Computed values

rigid-ion Morse (force field) gives ordered Mg₀.₅Zn₀.₅O [P-4m2, #115] a Hill shear modulus of 33.76 GPa, a VRH-averaged elastic modulus E of 93.53 GPa, an elastic constant C11 of 203.3 GPa, an elastic constant C12 of 76.74 GPa, an elastic constant C13 of 127.1 GPa and an elastic constant C33 of 152.5 GPa. MACE-MPA-0 (machine-learned potential) gives ordered In₀.₆Ga₀.₄ [C2/m, #12] (remark: doubtful) a Hill shear modulus of 4.11 GPa, a VRH-averaged elastic modulus E of 11.92 GPa, a ν (Hill average) of 0.451, a longitudinal wave speed cL in a polycrystal of 2.615 km/s, a S-wave velocity of the polycrystalline material of 0.783 km/s and a θD from the mean sound velocity of 92.13 K.